When ordered Cd0.25Mg0.75S0.5Te0.5 (space group Pm) ((001) in-plane biaxial strain of +0.75%) is calculated with GLLB-SC, the calculated smallest direct gap is 2.205 eV. When Ga2Al2BP5 (space group R3m) is calculated with HSE06, the calculated smallest direct gap is 1.641 eV. We ran LDA on NaAuBaTeSe (space group P2) (uniaxial [010] strain of -1.6%) and found that its calculated smallest direct gap is 2.070 eV. When CaCd2ZnO4 (space group Imma) is calculated with evGW0@r²SCAN, the calculated smallest direct gap is 1.864 eV. We ran HSE06 on CaBe2P2 (space group P-3m1) and found that its calculated smallest direct gap is 2.196 eV. When HfSnO4 (space group Pmn21) is calculated with HSE06, the calculated smallest direct gap is 2.790 eV. When Pb2AlNbO6 (space group Fm-3m) (+2.4% shear strain between [001] and [110]) is calculated with AM05, the calculated smallest direct gap is 2.567 eV. When nitrogen dioxide (NO2) (space group P-1) (4 GPa) is calculated with r²SCAN+D3(BJ), the calculated smallest direct gap is 2.477 eV.